Calculated properties

According to strained cells' stresses (r2SCAN+rVV10), lutetium bismuth telluride (LuBiTe3) [R3m, #160] has a longitudinal modulus used as AMSET input of 58 GPa.

According to r²SCAN, Ta2Ni9Cu intermetallic [P4/mmm, #123] has a cell volume per atom of 12 Å³/atom.

At the r2SCAN+U+rVV10 level, BaCoTeO6 [P312] shows a cell volume per atom of 14 Å³/atom.

According to r²SCAN, calcium iron nitride (Ca2Fe2N3) [C2/m, #12] has a cell volume per atom of 13 Å³/atom.